DFT results

rev-vdW-DF2 gives Al(CH2CHCH2)(N(CH3)2) adsorbed on Al-terminated Ni2Al3(10-11) a minimum Al-Al bond length between adsorbate and surface of 2.70 Å, a shortest C–Al bond length between adsorbate and surface of 2.04 Å, a shortest N–Al bond length between adsorbate and surface of 2.01 Å, a longest C-C bond length in the adsorbate of 1.55 Å, a d(Al–C) in the adsorbate of 1.97 Å and a d(Al–N) in the adsorbate of 1.99 Å. rev-vdW-DF2 gives Al(CH3)F2 adsorbed on Al-terminated NiAl(100) a minimum Al-Al bond length between adsorbate and surface of 2.83 Å, a shortest F–Al bond length between adsorbate and surface of 1.83 Å, a d(Al–C) in the adsorbate of 1.95 Å, a d(C–H) in the adsorbate of 1.10 Å and a d(Al–F) in the adsorbate of 1.88 Å.